Simulation summary

According to rev-vdW-DF2//r2SCAN+rVV10, the reaction O-H* + Mo(PhEt)2 → O-Mo(PhEt)(PhEt·H)* (Mo(PhEt)2 = bis(ethylbenzene)molybdenum) at a full inhibitor layer of butylphosphonic acid (bound by BuPO3H2 + OH* → PC4H10O3* + H2O; 5.4 per nm²), less one molecule per cell, on amorphous Al$_{2}$O$_{3}$ with 7.2 OH/nm² (1.11 nm² periodic slab model) (remark: not checked against measurements; from a constrained structure, not a true saddle; one patch of a glass that a learned potential made; the reference layer relaxed to a lower form; the slab has a lower form) has a transition-state energy relative to the separated reactants of 8.06 eV and a ΔE$_{TS}$ = E$_{TS}$(with inhibitor) − E$_{TS}$(without inhibitor), best site on each surface of 7.59 eV.
At the ωB97M-V//r2SCAN+rVV10 level, the reaction N-[C2H6ClSi]* + Ru(EtCp)2 → N-Ru(EtCp)* + [C2H6ClSi]EtCp (Ru(EtCp)2 = bis(ethylcyclopentadienyl)ruthenium) at a full inhibitor layer of dichlorodimethylsilane (bound by SiMe2Cl2 + H* → SiC2H6Cl* + HCl; 2.6 per nm²), less one molecule per cell, on a-Si$_{3}$N$_{4}$ surface bearing 4.3 NH$_{2}$ groups and 4.3 NH groups per nm² (1.16 nm² periodic slab model) (remark: not checked against measurements; from a constrained structure, not a true saddle; its edge-sharing tetrahedra may be unusually reactive; one patch of a glass that a learned potential made; the slab has a lower form) shows a transition-state energy relative to the separated reactants of 5.19 eV and a transition-state energy relative to the adsorbed state of 6.27 eV.
At the r2SCAN+rVV10 level, the reaction O-H* + Hf(OiPr)4 → O-Hf(OiPr)3* + iPrOH (Hf(OiPr)4 = tetraisopropoxohafnium) on Cu$_{2}$O(100) with a bridging OH density of 5.6 nm⁻², as a model of the native oxide on Cu (1.43 nm² periodic slab model) (remark: this method missed its lab check on barriers; crowded by its periodic images) shows a transition-state energy relative to the separated reactants of -1.63 eV.
At the optB88-vdW//r2SCAN+rVV10 level, the reaction O-H* + HfCl4 → O-HfCl3* + HCl at a full inhibitor layer of acetic acid (bound by AcOH + OH* → C2H3O2* + H2O; 6.7 per nm²), less one molecule per cell, on amorphous HfO$_{2}$ with 6.7 OH/nm² (1.19 nm² periodic slab model) (remark: not checked against measurements; from a constrained structure, not a true saddle; one patch of a glass that a learned potential made) shows a transition-state energy relative to the separated reactants of 0.04 eV, a transition-state energy relative to the adsorbed state of 1.69 eV and a ΔE$_{TS}$ = E$_{TS}$(with inhibitor) − E$_{TS}$(without inhibitor), best site on each surface of 1.53 eV.
At the r2SCAN+rVV10 level, the reaction Si2Cl6 → Si(SiCl3)Cl2* + Cl* on bare Cu(111) (0.88 nm² cell) (remark: this method missed its lab check on barriers) shows a transition-state energy relative to the separated reactants of -0.01 eV.
At the optB88-vdW//r2SCAN+rVV10 level, the reaction Ru(PhEt)(Et-chd) → Ru(PhEt)* + Et-chd (Ru(PhEt)(Et-chd) = (1-ethyl-1,4-cyclohexadiene)(ethylbenzene)ruthenium) at a full inhibitor layer of acetic acid (bound by AcOH + OH* → C2H3O2* + H2O; 3.4 per nm²), less one molecule per cell, on amorphous SiO2 with 4.1 OH per nm² (1.45 nm² cell) (remark: not checked against measurements; from a constrained structure, not a true saddle; one patch of a glass that a learned potential made; the constraint may raise the top; the slab has a lower form; the true top may be higher) shows a transition-state energy relative to the separated reactants of 1.40 eV and a ΔE$_{TS}$ = E$_{TS}$(with inhibitor) − E$_{TS}$(without inhibitor), best site on each surface of 1.42 eV.
According to optB88-vdW//r2SCAN+rVV10, the reaction [C2H6N]* + MoCp2H2 → H* + [C2H6N]MoH(C5H5)2 (MoCp2H2 = bis(cyclopentadienyl)dihydridomolybdenum) at a full inhibitor layer of bis(dimethylamino)dimethylsilane (bound by SiMe2(NMe2)2 → SiC4H12N* + C2H6N*; 1.1 per nm²) on bare TiN(100) (1.78 nm² cell) (remark: not checked against measurements; from a constrained structure, not a true saddle; the true top may be higher) has a transition-state energy relative to the separated reactants of 2.07 eV.
At the HSE06-D3(BJ)//r2SCAN+rVV10 level, the reaction MoCl5 → MoCl4* + Cl* at a full inhibitor layer of acetic acid (bound by AcOH + OH* → C2H3O2* + H2O; 4.5 per nm²) on hydroxylated m-ZrO$_{2}$($\bar{1}$11) with 4.5 × 10¹⁴ bridging OH/cm² (1.33 nm² periodic slab model) (remark: not checked against measurements; a higher saddle may lie on the way; an unconfirmed saddle; other bonds change too) shows a transition-state energy relative to the separated reactants of 0.10 eV, a transition-state energy relative to the adsorbed state of 0.98 eV and a ΔE$_{TS}$ = E$_{TS}$(with inhibitor) − E$_{TS}$(without inhibitor), best site on each surface of 3.52 eV.
At the r2SCAN+rVV10 level, the reaction Hf(NMe2)4 → Hf(NMe2)3* + NMe2* (Hf(NMe2)4 = tetrakis(dimethylamido)hafnium) at a full inhibitor layer of butanal (bound by butanal → C4H7O* + ½ H2; 5.9 per nm²) on bare (110) face of molybdenum (1.54 nm² periodic slab model) (remark: not checked against measurements; from a constrained structure, not a true saddle) shows a transition-state energy relative to the separated reactants of 5.09 eV, a transition-state energy relative to the adsorbed state of 5.70 eV and a ΔE$_{TS}$ = E$_{TS}$(with inhibitor) − E$_{TS}$(without inhibitor), best site on each surface of 8.29 eV.
At the PBE0-D3(BJ) on r2SCAN+rVV10 geometries level, the reaction Si-OH + HF → Si-F + H2O of one molecule with one Si-OH bond in amorphous SiO$_{2}$ with one OH group per six Si atoms (Si$_{36}$O$_{75}$H$_{6}$ model) (at one 1.62 Å bond selected for a low transition-state energy, attacked Si coordinated by 4 O, leaving O by 1 H and 1 Si, Si–O–H angle 122°) (remark: barely checked against measurements; the glass is a bond-switching model; probably about 0.2 eV too low, to judge by coupled cluster on molecules; the highest of 2 saddles; counted from a lower form of the glass) shows a ΔE‡ (relative to the separated gas molecule and glass) of 0.54 eV.
At the r2SCAN+rVV10 level, the reaction B-N + H2 → B-H + H-N of one molecule with one B-N bond in amorphous SiBCN with 8 at.% H (Si$_{28}$B$_{24}$N$_{54}$C$_{8}$H$_{10}$ model) (selected typical bond: 1.49 Å, target B coordination: 2 N and 1 C, leaving N coordination: 1 B and 2 Si, angles to the bond at that N: 104°, 129°) (remark: barely checked against measurements; the glass is a bond-switching model; other bonds change too; this glass's gap and easiest reactions may be those of defects; probably about 0.2 eV too low, to judge by coupled cluster on molecules) shows a ΔE‡ (relative to the separated gas molecule and glass) of 1.75 eV and an activation barrier ΔE‡ referenced to the molecule's most stable precursor state at the bond of 1.90 eV.
According to r2SCAN+rVV10, the reaction [C2H3O2]* + MoCl5 → Cl* + [C2H3O2]MoCl4* at a full inhibitor layer of acetic acid (bound by AcOH + OH* → C2H3O2* + H2O; 3.9 per nm²) on amorphous Ta2O5 with 4.7 OH per nm² (1.27 nm² cell) (remark: not checked against measurements; from a constrained structure, not a true saddle; one patch of a glass that a learned potential made; the slab has a lower form) has a transition-state energy relative to the separated reactants of -0.88 eV and a transition-state energy relative to the adsorbed state of 0.59 eV.
According to RPBE//r2SCAN+rVV10, the reaction Si(nBu)(OH)3 → C4H11O3Si* + H* (by O-H scission; Si(nBu)(OH)3 = butyltrihydroxysilane) on bare (110) face of tungsten (1.13 nm² periodic slab model) (remark: r2SCAN+rVV10 missed its lab check on barriers) has a transition-state energy relative to the separated reactants of 0.32 eV.
According to r2SCAN on r2SCAN+rVV10 geometries, the reaction Si-N + H2S → Si-SH + H-N of one molecule with one Si-N bond in hydrogenated amorphous silicon nitride (SiN:H) with 20% H (modelled as Si44N62H26) (lowest found in a search over such bonds) (remark: barely checked against measurements; the glass is a bond-switching model; probably about 0.2 eV too low, to judge by coupled cluster on molecules; includes a lasting rearrangement of the glass) has a ΔE‡ (relative to the separated gas molecule and glass) of 0.55 eV.
According to optB88-vdW//r2SCAN+rVV10, the reaction O-H* + HfCl4 → O-HfCl3* + HCl at a full inhibitor layer of aniline (bound by aniline + OH* → C6H6N* + H2O; 4.3 per nm²), less one molecule per cell, on amorphous InGaZnO$_{4}$ with 6.9 OH/nm² (1.16 nm² periodic slab model) (remark: not checked against measurements; from a constrained structure, not a true saddle; one patch of a glass that a learned potential made; the slab has a lower form) has a transition-state energy relative to the separated reactants of -0.39 eV, a transition-state energy relative to the adsorbed state of 0.93 eV and a ΔE$_{TS}$ = E$_{TS}$(with inhibitor) − E$_{TS}$(without inhibitor), best site on each surface of 1.27 eV.
According to r2SCAN+rVV10, the reaction [C6H15O3Si]* + Ru(PhEt)(Et-chd) → [C6H15O3Si]Ru(PhEt)* + Et-chd (Ru(PhEt)(Et-chd) = (1-ethyl-1,4-cyclohexadiene)(ethylbenzene)ruthenium) at a full inhibitor layer of trimethoxy(propyl)silane (bound by Si(nPr)(OMe)3 → SiC6H15O3* + ½ H2; 1.9 per nm²), less one molecule per cell, on bare (0001) face of ruthenium (1.57 nm² periodic slab model) (remark: not checked against measurements; from a constrained structure, not a true saddle; the constraint may raise the top) has a transition-state energy relative to the separated reactants of 2.07 eV and a transition-state energy relative to the adsorbed state of 3.89 eV.